crystal & space group & case & theory & result \\
\hline
Ru7Rh & Fm-3m & - & WC & theoretical band gap 0.00 eV \\
As2 Ba2 Cu1 Ni1 & P-6m2 & in the Ba₂NiAuAs₂ lattice & optB86b-vdW & density of states within about 0.2 eV of the Fermi energy 0.641 states/eV per atom; largest local magnetic moment (spin contribution) 0.059 μ_B \\